Crystal & Space group & System & Method & Remark & Result \\
\hline
Td-tungsten ditelluride & - & - & LDA+SOC & - & density of states within about 0.4 eV of the Fermi energy 0.309 states/eV per atom \\
trigonal ZnHgSeTe & P3m1 & (11-20) slab, t_film = 8.6 Å & r2SCAN & - & calculated Eg (direct) 1.411 eV \\
B2 NiAl & Pm-3m & - & r2SCAN & - & density of states within about 0.4 eV of the Fermi energy 0.426 states/eV per atom \\
VCoSi & F-43m & (110) surface, 15.3 Å film & PBEsol & doubtful: it includes the strain energy of another functional's geometry & specific surface energy 3.10 J/m^2 \\
tetragonal MgLiAs & P4/nmm & (100) slab, t_film = 7.9 Å & HSE06 & - & CBM depth below vacuum 3.08 eV \\
orthorhombic Zn2CdO3 & Imm2 & (010) slab, t_film = 20.4 Å & revPBE & doubtful: it includes the strain energy of another functional's geometry & specific surface energy 0.69 J/m^2 \\
magnesium metasilicate & - & (001) film, thickness ~7 Å, S replacing the outermost O atoms & PBE & - & calculated Eg (direct) 1.776 eV \\
cadmium telluride & - & (110) film, thickness ~12 Å, S replacing the outermost Te atoms & HSE06@PBE & - & IP 5.85 eV \\